Simulation summary

[HISS+SOC] Hf4MoGa (P4/mcc): computed band gap = 0.00 eV